Computed values

rubidium sodium tin arsenide RbNaSn2As2 (P3m1, #156) by HSE06 hybrid DFT -> calculated energy gap 0.8 eV
Mg3Si2 (P4/mbm) by r2SCAN meta-GGA -> calculated energy gap 0.0 eV
Ag2MnAlSe4 (I-4) by HSE06 hybrid DFT -> calculated energy gap 0.0 eV
potassium tin sulfide K2SnS4 (C2/m, #12) by HSE06 hybrid DFT -> calculated energy gap 2.8 eV